First-principles data

AlAs$_{3}$Lu$_{2}$ (space group P$\bar{6}$m2); PBE+SOC; density of states within about 0.2 eV of the Fermi level: 0.184 states/eV per atom
ZrHfSi2 (space group Pmmm); DFT (PBE); density of states within about 0.2 eV of the Fermi level: 0.462 states/eV per atom; mean Fermi velocity: 4.021 10⁵ m/s
B2 WMo (space group Pm-3m); rev-vdW-DF2; density of states within about 0.2 eV of the Fermi level: 0.522 states/eV per atom; mean Fermi velocity: 6.339 10⁵ m/s
BGe$_{2}$Sc$_{2}$ (space group I4/mmm); WC; density of states within about 0.2 eV of the Fermi level: 0.566 states/eV per atom
K2Br3 (space group R-3c), at 2 GPa; DFT (PBEsol) (remark: doubtful); density of states within about 0.2 eV of the Fermi level: 0.648 states/eV per atom
NbO$_{6}$RuSr$_{2}$ (space group P4/mmm); DFT (PBEsol); density of states within about 0.2 eV of the Fermi level: 0.270 states/eV per atom; spin polarisation near the Fermi level: -28.37 %; largest spin moment on one atom: 0.809 μB
NiCuAl2 (space group P4/mmm), +2% uniaxial strain along [001]; DFT (PBEsol); density of states within about 0.2 eV of the Fermi level: 0.224 states/eV per atom; mean Fermi velocity: 9.173 10⁵ m/s; energy relative to the unstrained cell: 0.878 meV/atom; uniaxial stress, positive in tension: 1.347 GPa
Co$_{2}$GeNi$_{2}$Si$_{3}$ (space group Pm), under biaxial strain of +2.4% in the (001) plane; WC; density of states within about 0.2 eV of the Fermi level: 0.390 states/eV per atom; energy relative to the unstrained cell: 12.76 meV/atom; mean in-plane stress, positive in tension: 6.839 GPa
HfNi$_{2}$Sb (space group P6$_{3}$/mmc); DFT (PBE); density of states within about 0.2 eV of the Fermi level: 0.675 states/eV per atom
CdInNi$_{2}$Zr (space group Cmmm), uniaxially strained by +0.5% along [001]; DFT (r2SCAN); density of states within about 0.2 eV of the Fermi level: 0.560 states/eV per atom
ordered W$_{0.5}$Mo$_{0.5}$Se$_{3}$ (space group Amm2); vdW-DF-cx; density of states within about 0.2 eV of the Fermi level: 0.458 states/eV per atom
CoGe$_{2}$Pd (space group P2$_{1}$); DFT (PBE); density of states within about 0.2 eV of the Fermi level: 0.508 states/eV per atom